Simulation summary

r²SCAN+rVV10 run on TlCuTe (P-6m2) finished: bulk modulus = 41 GPa
r2SCAN run on V6MnGe (Pm-3) finished: shear modulus = 102 GPa, Young's modulus = 254 GPa